r2SCAN+rVV10 gives GaEt3 adsorbed on amorphous Al2O3 with 7.2 F per nm² (molecular adsorbate, areal density 0.90 nm⁻²) (remark: one small patch, and a learned potential made the glass; the surface is metastable, as it has a lower form; a bond of the surface opens) a shortest Ga-O bond length between adsorbate and surface of 2.16 Å, a shortest C-Al bond length between adsorbate and surface of 2.08 Å, a largest Δd(Ga-C) on adsorption of 0.300 Å, a largest change in C–C bond distance upon adsorption of 0.013 Å and a largest Δd(C-H) on adsorption of -0.011 Å.